DFT results

SCAN run on KAuH₂O₂ (Pm, monoclinic) (remark: doubtful: it includes the strain energy of another functional's geometry) finished: formation energy from the elements = -0.8 eV per atom
PW91 run on Cd₄SeTe₃ (Cm, monoclinic), (100) plane strained biaxially by -1.2% finished: calculated direct band gap = 0.437 eV